DFT results

- Y2NO in R-3m: SevenNet-0 (machine-learned potential) min. optical phonon freq. at Γ (imag. as negative) 131.8 cm-1
- LaZn2In in Pmma: PBEsol min. optical phonon freq. at Γ (imag. as negative) 32.22 cm-1
- In2PSb in C2: PBEsol min. optical phonon freq. at Γ (imag. as negative) 44.09 cm-1
- VNi3 in P63/mmc: PBEsol min. optical phonon freq. at Γ (imag. as negative) 148.0 cm-1
- WMoGeSi3 in Cmcm: PBEsol min. optical phonon freq. at Γ (imag. as negative) 114.8 cm-1
- Fe3N2 in Pnma: SevenNet-l3i5 (machine-learned potential) min. optical phonon freq. at Γ (imag. as negative) 62.45 cm-1
- Au3LaGe in Cm: PBEsol min. optical phonon freq. at Γ (imag. as negative) 38.74 cm-1
- Ni4Ir in I4/m: PBEsol min. optical phonon freq. at Γ (imag. as negative) 166.2 cm-1
- GaAg2SrSi in I4mm: PBEsol min. optical phonon freq. at Γ (imag. as negative) 65.42 cm-1
- Pd4Cu3Ga2 in P-3m1: PBEsol min. optical phonon freq. at Γ (imag. as negative) 77.01 cm-1
- Zr2HfCa3N6 in C2/m: PET-OMat-S (machine-learned potential) min. optical phonon freq. at Γ (imag. as negative) 84.57 cm-1
- Au2BaSiSe4 in I222: PBEsol min. optical phonon freq. at Γ (imag. as negative) 23.79 cm-1